Simulation summary

We ran r2SCAN on Mn substituting for Si at the interstitial-type Frank partial in Si [Fd-3m, cubic] (Burgers vector 1/3⟨111⟩, line along ⟨110⟩, fault plane (111), core structure: 5/7 ring, with every atom fourfold, one defect per 15.4 Å of line) and found that its shortest interatomic distance from Mn in the bulk crystal (charge state 0) is 2.41 Å, its Löwdin atomic charge on Mn in the bulk (q = 0) is 0.85 e, its local magnetic moment of Mn in the bulk host, charge state 0 (Hirshfeld partitioning) is 3.49 Bohr magnetons and its ΔV_rel (bulk, q = 0) is 2.8 Å3.